Simulation summary

According to DFT (r2SCAN), an O atom (bonded to 2 In and 1 Ga; 3.04 Å from the defect) at interstitial H (charge -1; as a hydroxyl; nearest metals Ga at 2.3 Å, Ga at 2.8 Å, In at 3.3 Å, In at 3.3 Å and In at 3.6 Å) in non-crystalline InGaZnO4 formed by cooling at 270 kelvin per picosecond (remark: such values missed their lab check; a learned potential made the glass; metals trap two of the electrons, and in HSE06 such forms are almost never as stable as charge +1) has a C_Q (e²qQ/h) of ¹⁷O of 4.60 MHz and an electric field gradient asymmetry parameter of 0.34.